Calculations on Nb₅Zn in P6̄2m, hexagonal with r2SCAN yield a ΔE_f of 0.21 eV atom⁻¹.
Calculations on PdAgO2 in P63/mmc with r²SCAN+rVV10 yield a ΔE_f of -0.36 eV atom⁻¹.
With HSE06, we obtain for ZnAgGaTe3 in Cm (remark: doubtful: it includes the strain energy of another functional's geometry) a ΔE_f of -0.46 eV atom⁻¹.
Calculations on Na₄SeS in P4/mmm, tetragonal (SL with (m, n) = (1, 1)) with PET-MAD-S 1.6+D3(BJ) (machine-learned potential) yield a ΔE_f of -1.32 eV atom⁻¹.
Calculations on RbMgAuSe₂ in Cmme, orthorhombic with PBEsol yield a ΔE_f of -0.92 eV atom⁻¹.
Calculations on Ca₃MgRh₄N₄ in I4/mmm, tetragonal with HSE06 yield a ΔE_f of -0.50 eV atom⁻¹.
With N12, we obtain for KTlS in P3m1, trigonal a ΔE_f of -0.60 eV atom⁻¹.
Calculations on RbAgNa₂SeS in Imm2, orthorhombic with MACE-MPA-0 (machine-learned potential) yield a ΔE_f of -0.68 eV atom⁻¹.
With BEEF-vdW, we obtain for Ti2NbAl9 in P-3m1 a ΔE_f of -0.35 eV atom⁻¹.
Calculations on Cu6ZnAl in P-6m2 with PET-OMAD-S (machine-learned potential) yield a ΔE_f of -0.14 eV atom⁻¹.
Calculations on BeCd₄S₂Se₃ in R3m, rhombohedral with PET-OMat-S (machine-learned potential) yield a ΔE_f of -0.57 eV atom⁻¹.
With PET-OMat-S (machine-learned potential), we obtain for Ti₅Ir in P4/mmm, tetragonal a ΔE_f of -0.31 eV atom⁻¹.